* MoSe₄Ti (No. 12): rev-vdW-DF2 formation enthalpy -0.8 eV atom⁻¹
* AgAl₄Cu₂Ir (No. 156): MACE-MPA-0 (machine-learned potential) formation enthalpy -0.3 eV atom⁻¹
* Mo₂Se₆Ti (No. 162): PET-OMat-S (machine-learned potential) (remark: doubtful: it includes the strain energy of another functional's geometry) formation enthalpy -0.7 eV atom⁻¹
* BaCaSeTe (R3m): r²SCAN formation enthalpy -2.1 eV atom⁻¹
* N₃Ta₄ (No. 139): PET-MAD-S 1.6 (machine-learned potential) formation enthalpy -1.0 eV atom⁻¹
* Mg2LaWO6 (R3): PBEsol formation enthalpy -2.7 eV atom⁻¹
* Ca₂SrTe₃ (No. 15): MACE-MPA-0 (machine-learned potential) formation enthalpy -1.7 eV atom⁻¹
* AuC₂Cr₄Ge (No. 187): rMS-RPBEl formation enthalpy 0.1 eV atom⁻¹
* Ti2Sn (P63/mmc): MACE-MPA-0 (machine-learned potential) formation enthalpy -0.3 eV atom⁻¹
* ordered NbReS₃.₅Te₀.₅ (No. 6): LDA formation enthalpy -1.1 eV atom⁻¹
* Ag3Rh3Cu6Al4 (Cm): r²SCAN formation enthalpy -0.3 eV atom⁻¹
* PtSSe (No. 6), Pm order with 50% unlike pairs: rev-vdW-DF2 formation enthalpy -0.4 eV atom⁻¹